DFT results

* Ti5In2 [C2/m]: DFT-HSE06 DOS near E_F (about ±0.4 eV) 0.658 states/eV per atom